Computed values

(101) face of alpha-cristobalite SiO2 carrying 4.9 hydroxyls per square nanometre as single silanols, surface O atom (bonded to Si, and to V of the adsorbate; 0.4 Å below the adsorbate-free surface's top heavy atom) beside the adsorbed product of the step O-VO(OiPr)2* + H2O → O-VO(OH)(OiPr)* + iPrOH (earlier: VO(OiPr)3 binds at O-H and loses OiPr as iPrOH), adsorbate coverage of 0.61 per nm² by r2SCAN+rVV10 (remark: the product may have lower forms) => bond distance R(O–Si) 1.62 Å, O–V bond length to the adsorbate 1.78 Å
zinc-blende SiGe in F-43m, B on Si's site next to interstitial O, an ordered alloy, charge -1, C1 but nearly Cs symmetry by DFT-r2SCAN (remark: the structure may be metastable in r2SCAN) => length of the O–Si bond at the defect center in a supercell of 64 lattice sites with single-k-point sampling 1.601 Å, B–Ge separation averaged over 4 neighbours of the defect's boron atom (64-site supercell, single-k-point sampling) 2.138 Å, total magnetic moment (spin contribution) 0 μ_B